Computed values

Within r2SCAN, for the best-conducting or the mean polarisation, orthorhombic scandium hafnium selenide (Sc2HfSe4) in #65 (remark: above a zero of ε1 at 1.69 eV that is too damped to count) is found to have a first plasmon energy E_p (best-conducting or mean polarisation) of 10.96 eV. Within r2SCAN, for the best-conducting or the mean polarisation, Ca3In4O8 in I4/mmm is found to have a first plasmon energy E_p (best-conducting or mean polarisation) of 2.03 eV. Within r2SCAN, for the best-conducting or the mean polarisation, LaPt2O4 in I41/a is found to have a first plasmon energy E_p (best-conducting or mean polarisation) of 1.83 eV. TaSe3 in P21/m was studied in r2SCAN, for the best-conducting or the mean polarisation (remark: above a zero of ε1 at 0.84 eV that is too damped to count), where its first plasmon energy E_p (best-conducting or mean polarisation) equals 21.24 eV. orthorhombic cesium gold bromide (Cs3AuBr) in #40 was studied in r2SCAN, for the best-conducting or the mean polarisation, where its first plasmon energy E_p (best-conducting or mean polarisation) equals 1.25 eV. orthorhombic Na-Sr-Pd compound Na4SrPd in #63 was studied in r2SCAN, for the best-conducting or the mean polarisation, where its first plasmon energy E_p (best-conducting or mean polarisation) equals 6.56 eV. Within r2SCAN, for the best-conducting or the mean polarisation, LiYSnBi in P4/nmm (wavelength: 1550, thickness: 10) (remark: above a zero of ε1 at 1.99 eV that is too damped to count) is found to have a first plasmon energy E_p (best-conducting or mean polarisation) of 13.71 eV. Within r2SCAN, for the best-conducting or the mean polarisation, rhombohedral praseodymium thorium nitride (Pr3Th4N7) in #146 is found to have a first plasmon energy E_p (best-conducting or mean polarisation) of 2.09 eV. Within r2SCAN, for the best-conducting or the mean polarisation, Ga5N4 in P3m1 (remark: above a zero of ε1 at 1.42 eV that is too damped to count) is found to have a first plasmon energy E_p (best-conducting or mean polarisation) of 18.44 eV. Within r2SCAN, for the best-conducting or the mean polarisation, cubic Mg-Cu-Sn compound MgCuSn in #216 is found to have a first plasmon energy E_p (best-conducting or mean polarisation) of 2.04 eV. triclinic ordered MgHf0.5Zr1.5N3 in #2 was studied in r2SCAN, for the best-conducting or the mean polarisation, where its first plasmon energy E_p (best-conducting or mean polarisation) equals 2.11 eV. tetragonal Zn-Al compound ZnAl2 in #129 was studied in r2SCAN+rVV10, for the best-conducting or the mean polarisation, where its first plasmon energy E_p (best-conducting or mean polarisation) equals 15.29 eV.